Computed values

r2SCAN run on NbV4Ga3 (#123) finished: largest atomic moment = 2.02 μB, magnetisation = 0.00 T, size of the spin polarisation at Fermi level = 0.00 %, lead of parallel spins over the best other order = -224 meV per magnetic atom
r2SCAN+rVV10 run on Mo3Te5 (#12) finished: energy of formation = -0.26 eV/atom
r2SCAN run on Ba3RhAs3 (#62) finished: net moment = 0.00 μB/atom
r2SCAN run on RbCeHgO3 (#38) (remark: the magnetic order is undecided) finished: net moment = 0.00 μB/atom